With r2SCAN, we obtain for a Si dangling bond (backed by three O) near the interface of nitrided SiO2 on Si0.75Ge0.25(110) strained to Si (6.1 Å into the amorphous SiO2 from interface 1, total charge 0, reaction: Si• + H2 → Si-H + H) (remark: one path at one site in one model; only H's modes are counted; the same calculation in HSE06 missed its lab check) a change in forward barrier height due to zero-point energy, for hydrogen of -0.116 eV, a ZPE correction to the forward barrier (D) of -0.082 eV, a zero-point shift of the backward barrier, protium of -0.059 eV, a zero-point energy correction to the reverse barrier for deuterium of -0.041 eV, a ZPE correction to ΔE_rxn with ordinary hydrogen (protium) of -0.057 eV and a reaction ZPE change, products minus reactants, with D of -0.040 eV. With transition-state theory on rev-vdW-DF2//r²SCAN+rVV10, we obtain for the reaction CH3(g) + H* → CH4(g) (abstraction by a radical) at a surface Si atom on 4H-SiC (0001) surface with all dangling bonds capped by H (0.98 nm² cell) (remark: r2SCAN+rVV10 missed its lab check on barriers) a log10 of the rate in s⁻¹ per unoccupied site for gas-phase reactant at 1 Torr crossing the barrier at 1100 °C of 4.5, a log10 of the rate in s⁻¹ per unoccupied site for gas-phase reactant at 1 Torr crossing the barrier at 1350 °C of 4.6 and a log10 of the rate in s⁻¹ per unoccupied site for gas-phase reactant at 1 Torr crossing the barrier at 1600 °C of 4.7. Calculations on monoclinic (P21/c) HfO2 with Gd on 6.25% of the cation sites, Ce on 3.12% of the cation sites and compensating vacancies on 1.56% of the O sites (stress-free, one quasi-random Hf29Gd2CeO63 cell) with PBEsol yield a one third of the trace of the static dielectric tensor at fixed strain of 19.0, a lowest principal clamped static permittivity ε^S of 16.1, a middle eigenvalue of the static dielectric tensor at fixed strain of 19.7 and an ε_max^S (static, largest principal value) of 21.3. With PBEsol + defect scattering theory, we obtain for interstitial H in CoSi2 [Fm-3m] (remark: not checked against measurements) a dρ_0/dc (c → 0) of 1.23 μΩ cm per at.%. Calculations on the dissociation of adsorbed CH3NHCHC into adsorbed CH2NHCHC and H on Ni(111) with RPBE//rev-vdW-DF2 (remark: not checked against measurements) yield a reaction energy with each species adsorbed separately of 0.25 eV. With a collision-limit estimate on r²SCAN-D4//PBE0-D3(BJ), we obtain for the gas-phase reaction BH2(OtBu) → BH2 + OtBu (remark: not checked against measurements) a maximum possible log10 k∞ at 200 °C, k∞ in s⁻¹ of -42.6, a maximum possible log10 k∞ at 300 °C, k∞ in s⁻¹ of -31.8 and a maximum possible log10 k∞ at 400 °C, k∞ in s⁻¹ of -24.3. Calculations on near-interfacial V_O in an amorphous HfO2/InGaZnO4 bilayer, both layers amorphous (1.1 Å into the amorphous HfO2 from interface 1, total charge +1, reaction: H in the O vacancy → the vacancy + H on a nearby anion) with r2SCAN (remark: one path at one site in one model; may include a change elsewhere in the stack; not checked against measurements) yield an energy barrier from the initial state to the transition state of 2.65 eV. With harmonic transition-state theory on RPBE//rev-vdW-DF2, we obtain for the reaction Ta(NH3)Cl2* → Ta(NH2)Cl2* + H* on N-terminated ε-TaN(10-11) a log10 k_fwd (s⁻¹) at 200 °C of 5.0, a log10 k_fwd (s⁻¹) at 300 °C of 6.3, a log10 k_fwd (s⁻¹) at 400 °C of 7.2 and a log10 of the reverse rate constant in s⁻¹ at 300 °C, per site at unit coverages of -4.4. Calculations on Al-terminated L12 Al3Zr(100) with a flat, clean surface (primitive surface cell) with PBEsol + Boltzmann transport (remark: the same calculation in r2SCAN missed its lab check on pure metals) yield a diffuse scattering fraction 1 - p (0 for specular scattering) of 0.191, a surface-scattering contribution to the resistivity–thickness product per surface, thick-film limit of 3.45 μΩ cm nm, a diffuse scattering fraction 1 - p before relaxation (0 for specular scattering) of 0.195 and a resistivity size-effect coefficient per surface, Δρ × t, thick-film limit, diffuse limit (p = 0) of 18.07 μΩ cm nm. With ωB97M-V//r²SCAN+rVV10, we obtain for HfCl4 adsorbed on a full inhibitor layer of acetic acid (bound by AcOH + NH2* → C2H3O2* + NH3; 4.3 per nm²) on amorphous Si3N4 film surface with NH2 and NH site densities of 4.3 and 4.3 nm⁻², respectively (1.16 nm² cell) (remark: not checked against measurements; one patch of a glass that a learned potential made; the slab has a lower form) a ΔE_ads for the molecularly adsorbed state (negative = stable) of -1.95 eV. Calculations on the gas-phase dissociative ionization e⁻ + B(O)Me → BMe + O⁺ + 2 e⁻ with PBE0-D3(BJ)//ωB97X-D3(BJ) (remark: not checked against measurements) yield a thermochemical threshold at 0 K of 23.10 eV. With r²SCAN-D4//ωB97X-D3(BJ), we obtain for the gas-phase dissociative ionization e⁻ + ZnMe(nBu) → ZnMe + nBu⁺ (rearranged) + 2 e⁻ (remark: not checked against measurements) a thermochemical threshold at 0 K of 9.80 eV. With r²SCAN+rVV10, we obtain for free-standing single layer of 1T-ZrS2 with one adsorbed fluorine atom (remark: the same atoms are lower as another defect; such values missed their lab check) a charge-state transition level (+/-) referenced to the VBM of 0.08 eV, a charge-state transition level (+/-) under the CBM of 1.46 eV and an absolute (+1/-1) transition level (vacuum level = 0) of -6.72 eV. With r2SCAN, we obtain for Sn_Ga in wurtzite gallium nitride (charge +1) a smallest eigenvalue of the on-site force-constant matrix of Sn of 24.4 eV/Å², an on-site force constant of Sn along the intermediate principal axis of 26.3 eV/Å² and an on-site IFC of Sn (stiffest axis) of 26.3 eV/Å². Calculations on an N atom (bonded to 2 C and Si) of intact adsorbed SiH2(NMe2)2 on non-crystalline Al2O3 carrying 7.2 OH per nm² of surface (coverage 0.90 per nm²) with HSE06 ΔSCF on r²SCAN+rVV10 geometries (remark: its lab check passed, but had no case like this; one small patch, and a learned potential made the glass; the surface is metastable, as it has a lower form) yield a BE(N 1s) relative to E_vac of the surface prior to adsorption (single-line experimental calibration) of 404.40 eV. Calculations on the reaction RhCl(PF3)2* + Si* → Rh(PF3)2* + SiCl* on Si-terminated MnP-type RhSi(011) (axes b < a < c) with harmonic transition-state theory on RPBE//rev-vdW-DF2 (remark: a lower minimum lies just before the saddle) yield a log10 of the forward rate constant in s⁻¹ at 200 °C, per site at unit coverages of 7.7, a log10 of the forward rate constant in s⁻¹ at 300 °C, per site at unit coverages of 8.6 and a log10 of the forward rate constant in s⁻¹ at 400 °C, per site at unit coverages of 9.2. Calculations on Y vacancy in Al3Y [P63/mmc] with RPBE + dilute-defect thermodynamics with r²SCAN vibrations (remark: the same calculation in r2SCAN missed its lab check on diffusion in compounds) yield a log10 of the equilibrium defect site fraction (per lattice site) at 400 °C, on-stoichiometry of -12.2, a log10 of the equilibrium defect concentration per lattice site at 400 °C with 0.2 at.% excess Al of -6.5 and a log10 of the equilibrium defect concentration per lattice site at 400 °C with 0.2 at.% excess Y of -22.7. Calculations on the reaction RuOI(g) + e⁻ → RuI⁺(g) + O(g) + 2e⁻ with PBE0-D3(BJ)//ωB97X-D3(BJ) (remark: not checked against measurements; a ground state's spin is unsure) yield a thermochemical threshold at 0 K of 12.38 eV. Calculations on the reaction RuCl2(CO)3* + Si* → RuCl(CO)3* + SiCl* on Ru(0001) with rev-vdW-DF2 (remark: this method missed its lab check; only an estimate, as no saddle converged; further bonds break past the saddle) yield an activation barrier from reactants adsorbed at infinite separation of 0.56 eV. With ωB97X-D3(BJ), we obtain for gaseous InMe(acac)⁺ (singlet, cation of: (acetylacetonato)(methyl)indium) a distance from central In to ligand C of 2.085 Å, a distance from central In to ligand O of 2.028 Å, an angle between the In–C and In–O bonds of 135 degrees and an O-In-O bond angle of 91 degrees. With PBEsol on r²SCAN geometries, we obtain for an additional gold atom in the amorphous Ti42C17N41 matrix (relaxed from the largest voids, mean over sites) (remark: not checked against measurements; a learned potential made the glass) an E_sol (ref. bulk Au) of 1.08 eV. Calculations on an O atom (bonded to 2 Ga and 1 Zn; 3.91 Å from the defect) at interstitial H (charge +1; as a hydroxyl; nearest metals Ga at 2.4 Å, Ga at 2.5 Å, Zn at 2.8 Å, Zn at 2.9 Å and Zn at 3.3 Å) in amorphous Ga-Zn oxide (Ga:Zn = 2:1) with r2SCAN (remark: not checked against measurements; a learned potential made the glass; includes a lasting rearrangement of the glass; without the cell's charged background, about 0.2 eV higher per unit of positive charge; with the core hole its sign may differ) yield an initial-state contribution to the O 1s binding energy shift from the average over O atoms in the defect-free film of -0.40 eV and a defect-induced initial-state shift in the O 1s binding energy of the same atom of 0.00 eV. With optB86b-vdW on r²SCAN geometries, we obtain for Ag diffusion via vacancies in cubic tantalum (Ta) [Im-3m] (on Ta's site, paired with a vacancy of Ta) (remark: the same calculation in r2SCAN missed its lab check on differences between solutes) a Q with thermal equilibrium vacancies of 3.87 eV and an Ea for diffusion at constant cv of 0.69 eV. With ωB97M-V/C-PCM//B3LYP-D4, we obtain for neutral Ge–Si bond hydrolysis in Ge(SiH3)(OH)2–SiH3 (SiGe cluster model) in water (3 further explicit waters, in pure water, associative path) (remark: this method missed its lab check; ωB97M-V's barriers for Ge and SiGe are far above those from measured etch rates) a Gibbs free energy barrier at 25 °C (largest rise from the reactants or any preceding minimum) of 165.3 kJ mol⁻¹ and a log10 of the per-bond transition state theory rate in s⁻¹ at 25 °C in pure H2O of -16.2.